Compound	Symmetry	Functional	κL (Slack, 300 K) [W m-1 K-1]
Li₅CaYbBi₃	I4mm	Slack's formula on r²SCAN's elastic constants	4.6
KBeGaAs₂	I4̄m2	Slack's formula on r²SCAN+rVV10's elastic constants	3.3
K3Bi2O2F5	I4/mmm	Slack's formula on r²SCAN's elastic constants	1.6
MoBO₄	I4₁/amd	Slack's formula on r²SCAN's elastic constants	20.1